Computed values

Formula, Case, Method, Remark, Result
BH₂ adsorbed on Rh(111) precovered with 1.3 hfac per nm², "1.57 nm² cell, hfac: hexafluoroacetylacetonate", r2SCAN+rVV10//rev-vdW-DF2, the same calculation in rev-vdW-DF2 missed its lab check on clean surfaces; the slab's lower magnetic state isn't used, formation energy relative to BH₃(g) and H₂(g) -2.50 eV
CCHCHCC adsorbed on Ir(100), -, rev-vdW-DF2, this method missed its lab check, formation energy relative to CH₄(g) and H₂(g) 4.91 eV